Simulation summary

Within DFT (r2SCAN), GaSi2Y2 in Immm is found to have a volume of 20.5 Å3/atom.

parsonsite (O10P2Pb2U) was studied in strained cells' levels (r2SCAN, without spin-orbit coupling), where its deformation potential constant E1 for electrons equals 1.4 eV.